First-principles data

step AlI2(ad) + [Ni(tmeda)Cl2](ad) → AlClI2(ad) + [Ni(tmeda)Cl](ad) at the Al/Ni-terminated (110) face of NiAl, tmeda: tetramethylethylenediamine | rev-vdW-DF2 (remark: further bonds break past the saddle) | breaking Ni-Cl bond distance at the TS: 2.42 angstrom | dTS(Cl-Al), forming bond: 3.05 angstrom | ν‡ (magnitude of the imaginary frequency, fixed slab): 51 cm-1 | net charge on the adsorbate at the saddle point (Bader partitioning): -0.30 e | ZPE difference between transition state and initial state: -0.01 eV